Within anisotropic Eliashberg theory in PBEsol, with spin-orbit coupling, AuCu3-type LaBi3 is found to have an anisotropic Eliashberg Tc with SOC of 4.9 K.

LiTl in Pm-3m was studied in anisotropic Eliashberg theory in PBEsol, with spin-orbit coupling, where its anisotropic Eliashberg Tc with SOC equals 1.7 K.

Within anisotropic Eliashberg theory in PBEsol, with spin-orbit coupling, Li2AgPb in F-43m, No. 216 is found to have an anisotropic Eliashberg Tc with SOC of 0.5 K.